Calculations on tetragonal GaMn2Ni with r2SCAN yield a net magnetic moment of 0.11 μB/atom.
With r2SCAN, we obtain for monoclinic Al4B2Mo3 (space group C2/m) a net magnetic moment of 0.00 μB/atom.
With r2SCAN, we obtain for rhombohedral CuO5Sb2Sr (space group R-3) a net magnetic moment of 0.00 μB/atom.
With PBEsol, we obtain for monoclinic CoMo (space group P21/m) (remark: the magnetic order is undecided) a net magnetic moment of 0.00 μB/atom.
Calculations on orthorhombic Au2O3SSe3 (space group Pmma) with r2SCAN+rVV10 yield a net magnetic moment of 0.00 μB/atom.
With r2SCAN+rVV10, we obtain for monoclinic Cu5InSe4 (space group Pc) a net magnetic moment of 0.00 μB/atom.
Calculations on monoclinic AgO5V2 (space group P21/c) with r2SCAN+U yield a net magnetic moment of 0.00 μB/atom.
Calculations on monoclinic Ga2MgO2 (space group P21/m) with r2SCAN yield a net magnetic moment of 0.00 μB/atom.
With r2SCAN, we obtain for hexagonal FeIr (space group P63/mmc) a net magnetic moment of 0.00 μB/atom.
Calculations on triclinic SiTa4 (space group P-1) with r2SCAN yield a net magnetic moment of 0.00 μB/atom.
With r2SCAN, we obtain for hexagonal Ag3Ni2O6 (space group P63/mcm) a net magnetic moment of 0.09 μB/atom.
With r2SCAN+rVV10, we obtain for SnCF8 (space group Cm) a net magnetic moment of 0.00 μB/atom.
With r2SCAN+rVV10, we obtain for monoclinic As9Ge3PtSc (space group Pm) a net magnetic moment of 0.00 μB/atom.
With r2SCAN, we obtain for trigonal GeSe3Tl (space group P31) a net magnetic moment of 0.00 μB/atom.
Calculations on tetragonal Cr2Zn (space group I4/mmm) with r2SCAN yield a net magnetic moment of 0.00 μB/atom.
Calculations on orthorhombic Be26P16Si3 (space group C222) with r2SCAN yield a net magnetic moment of 0.00 μB/atom.